Calculated properties

We ran r²SCAN+rVV10 on LaAs (Pm-3m) and found that its plasma frequency ω_p is 2.31 eV, its Fermi-surface rms average of v_F is 4.46 ×10⁵ m/s and its product of resistivity and mean free path is 42.8 ×10⁻¹⁶ Ω m².
We ran DFT-HSE06 on triclinic C26H12N4S2 (P-1, triclinic) and found that its calculated band gap E_g is 1.0 eV.
When orthorhombic Pd5Pt6In (Immm, orthorhombic) is calculated with DFT-r2SCAN, the σ_abs/V for a small spherical nanoparticle in water at λ = 400–700 nm is 14 μm²/μm³ and the σ_abs/V for a small spherical nanoparticle in water at λ = 700–1350 nm is 2.7 μm²/μm³.
We ran r²SCAN+rVV10 on C18H13Cl2NO3 (P-1) and found that its number of 2p electrons per nitrogen atom in filled states is 3.5, its occupied N 2p band centre relative to the VBM is -3.61 eV, its number of 3p electrons per chlorine atom in filled states is 5.1 and its occupied Cl 3p band centre relative to the VBM is -3.24 eV.
When orthorhombic LaCuSi3 (Cmmm, orthorhombic) is calculated with DFT-r2SCAN, the average volume of lanthanum atoms by Bader partitioning is 20.9 Å³, the average volume of copper atoms by Bader partitioning is 14.3 Å³ and the average volume of silicon atoms by Bader partitioning is 19.1 Å³.
When MnInO3 (P21/m) is calculated with r²SCAN+U, the effective hole mass along a direction tilted 5° from the normal to the b–c plane is 1.1 m_0, the hole mass along the b-axis is 5.4 m_0 and the hole eff. mass (5° from c) is 12 m_0.
We ran DFT-r2SCAN on tetragonal Pt3Zn (I4/mmm, tetragonal) and found that its calculated band gap E_g is 0.0 eV.
When monoclinic RhPt8Al2 (C2/m, monoclinic) is calculated with DFT-r2SCAN, the average Bader charge of Rh is 0.23 e, the average Bader charge of Pt is -0.59 e and the average Bader charge of Al is 2.25 e.